{"formula": "amorphous MoO3 with 4.1 OH per nm² (a model of molybdenum's native oxide)", "case": "reaction MoCl5 → MoCl4* + Cl* at a full inhibitor layer of 3-hexyne (bound by hexyne + H* → C6H11*; 2.7 per nm²), less one molecule per cell,, 1.46 nm² cell", "xc": "rev-vdW-DF2//r2SCAN+rVV10", "remark": "not checked against measurements; a product has no bond to the surface, and might desorb; one patch of a glass that a learned potential made", "reaction energy to the adsorbed products, relative to the separated reactants [eV]": -1.45}
{"formula": "conversion of Ir(acac)3 adsorbed on Ir(211) to surface-bound Ir(CH3C(O)CC(CH3)O)(acac)2 plus one hydrogen adatom", "case": "acac: acetylacetonate", "xc": "RPBE//rev-vdW-DF2", "remark": "this method puts whole depositions too far uphill", "reaction energy relative to isolated adsorbed species, without coadsorbate interactions [eV]": -0.40}